First-principles data

W2MoSi6 in C222, +1.6% biaxial strain in the (100) plane | MACE-MPA-0 (machine-learned potential) | V/N: 13.7 A^3/atom
GaAlNSb in R3m | PBEsol | E_f: 0.03 eV/atom
FeTaSe4 in P-6m2 | LDA (remark: doubtful: it includes the strain energy of another functional's geometry) | E_f: -0.49 eV/atom
Zr2CN in R-3m | RPBE | N(E) within ~0.4 eV of E_F: 0.257 states/eV per atom
GeSi2O6 in C222, +1.6% uniaxial strain along [100], other dimensions held | PBE | uniaxial stress σ (positive in tension): 3.003 GPa
GaAl4PAs4 in R3m, -1% biaxial strain in the (0001) plane | PBE (remark: without LO-TO splitting) | highest phonon wavenumber at q = 0 (without LO–TO splitting): 428 1/cm
L12 Fe3Pt in Pm-3m | PBE | N(E) within ~0.2 eV of E_F: 1.081 states/eV per atom | average band velocity magnitude at E_F: 3.132 10⁵ m/s | spin polarization P close to the Fermi level: -70.15 % | elastic stiffness c11: 183.0 GPa | elastic stiffness c12: 204.4 GPa | elastic stiffness c44: 36.61 GPa
In3GaS4, sheet, -0.5% biaxial strain in its plane | PBE+D3 | m_e*: 0.26 m₀
Fe3Co2Pt in P-3m1, +2.25% shear strain between [11-20] and [0001] | PBEsol | N(E) within ~0.2 eV of E_F: 1.042 states/eV per atom | spin polarization P close to the Fermi level: -72.98 % | maximum local spin moment: 2.740 Bohr magnetons | strain energy E_s: 0.433 meV atom⁻¹ | τ_shear: 0.552 GPa
copper gallium oxide (CuGaO2) in Cmc21, +1.5% biaxial strain in the (001) plane, other dimensions held | rev-vdW-DF2 | N(E) within ~0.2 eV of E_F: 0.418 states/eV per atom | strain energy E_s: 3.718 meV atom⁻¹ | average in-plane stress (tensile positive): 3.344 GPa
SrAl2Si2 in P-3m1, at 3 GPa | TPSS | V/N: 21.6 A^3/atom
Eu2CdZn in P4/mmm, at 2 GPa | LDA (VWN) (remark: doubtful) | N(E) within ~0.2 eV of E_F: 1.275 states/eV per atom | average band velocity magnitude at E_F: 2.317 10⁵ m/s | spin polarization P close to the Fermi level: 62.52 %